Computed values

r2SCAN+rVV10 run on pristine Ru(0001), reaction RuCp2 → C10H9Ru* + H* (by C-H scission; RuCp2 = bis(cyclopentadienyl)ruthenium) at a full inhibitor layer of butanal (bound by butanal → C4H7O* + ½ H2; 3.8 per nm²), 1.57 nm² surface unit cell (remark: the inhibitors move aside, over an unknown barrier) finished: reacting C-H distance at the transition state = 1.66 Å, reacting H-Ru distance at the transition state = 1.73 Å, reacting C-Ru distance at the transition state = 2.16 Å
r2SCAN+rVV10 run on pristine Cu(111), reaction Ru(EtCp)2 → C14H17Ru* + H* (by C-H scission; Ru(EtCp)2 = bis(ethylcyclopentadienyl)ruthenium) at a full inhibitor layer of hexafluoroacetylacetone (enol) (bound by Hhfac → C5HO2F6* + ½ H2; 2.7 per nm²), 1.48 nm² surface unit cell (remark: the inhibitors move aside, over an unknown barrier) finished: reacting C-H distance at the transition state = 1.78 Å, reacting H-Cu distance at the transition state = 1.56 Å, reacting C-Cu distance at the transition state = 2.16 Å
r2SCAN+rVV10 run on pristine W(110), reaction Hf(MeCp)2Me(OMe) → C14H19HfO* + H* (by C-H scission; Hf(MeCp)2Me(OMe) = methoxo(methyl)bis(methylcyclopentadienyl)hafnium) at a full inhibitor layer of butanal (bound by butanal → C4H7O* + ½ H2; 4.0 per nm²), 1.48 nm² surface unit cell finished: reacting C-H distance at the transition state = 2.03 Å, reacting H-W distance at the transition state = 1.88 Å, reacting C-W distance at the transition state = 3.77 Å